Computed values

At the r²SCAN level, Ni2IrZn4 (I4/mmm) shows a resistivity times mean free path along worst axis of 19.0 ×10⁻¹⁶ Ω m².

At the r2SCAN+rVV10 level, K2Pd3PtSe6 (R-3m) shows a mean Bader charge (K) of 0.82 e, a mean Bader charge (Pd) of 0.11 e, a mean Bader charge (Pt) of 0.17 e and a mean Bader charge (Se) of -0.36 e.

At the r2SCAN+rVV10 level, Cs<sub>3</sub>Y<sub>2</sub>ScS<sub>6</sub> (#12) shows a hole mass (along a) of 0.70 m_e, a hole mass (along b) of 0.70 m_e and a hole mass (normal to the ab plane) of 5.0 m_e.

According to r²SCAN, SrBi<sub>2</sub>ScO<sub>6</sub> (#146) has a shear modulus of 30.6 GPa, a Young's modulus of 84.0 GPa, a Poisson ratio of 0.37, a density of 7.09 g/cm³, a hydrostatic bulk modulus of 107 GPa and a universal anisotropy index of 0.81.

According to r²SCAN, Hf3TiZn4 (P4/mmm) has a states at the Fermi level of 0.23 per eV per atom.

According to r2SCAN + spin-orbit coupling, ZnSnO2 (C2/m) has a valence spin splitting of 0.00 meV, a valence spin splitting coefficient α of 0.00 eV Å, a conduction spin splitting of 0.00 meV and a conduction spin splitting coefficient α of 0.00 eV Å.

At the r²SCAN level, Mg2ZrPt (Cmcm) shows a mean Bader charge (Mg) of 1.42 e, a mean Bader charge (Zr) of 1.12 e and a mean Bader charge (Pt) of -3.82 e.

According to r2SCAN+rVV10, kapellasite (Cu<sub>3</sub>Zn(OH)<sub>6</sub>Cl<sub>2</sub>) has a shear modulus of 26.3 GPa, a Young's modulus of 67.8 GPa, a Poisson ratio of 0.29, a density of 3.72 g/cm³, a hydrostatic bulk modulus of 50.1 GPa and a universal anisotropy index of 0.58.

At the r²SCAN level, BiZrSbO<sub>6</sub> (#163) shows a field gradient Vzz (Bi) of -3.66 ×10²¹ V/m², a field gradient's asymmetry (Bi) of 0.00, a quadrupole coupling size (Bi) of 37.3 MHz, a highest NQR line (Bi) of 6.22 MHz, a field gradient Vzz (Zr) of 8.12 ×10²¹ V/m² and a field gradient's asymmetry (Zr) of 0.00.

According to r²SCAN, CaRu<sub>2</sub>CP (#63) has an interband ε2 (0.5 eV) of 38, an interband ε2 (0.75 eV) of 32, an interband ε2 (1 eV) of 28, an interband ε2 (1.25 eV) of 21, an interband ε2 (1.5 eV) of 16 and an interband ε2 (2 eV) of 14.

According to r²SCAN, Ca<sub>2</sub>PdSn<sub>2</sub> (#127) has a states at the Fermi level per eV per atom of its element (Ca 3d) of 0.20, a states at the Fermi level per eV per atom of its element (Pd 4d) of 0.20, a states at the Fermi level per eV per atom of its element (Sn 5s) of 0.033 and a states at the Fermi level per eV per atom of its element (Sn 5p) of 0.24.

According to r2SCAN+rVV10 shifted to the HSE06 gap, CuSbS2 (P-1) has a refractive index at 589 nm (at 43° from b) of 3.17, a refractive index at 589 nm (at 47° from a) of 3.77 and a refractive index at 589 nm (at 31° from c) of 5.15.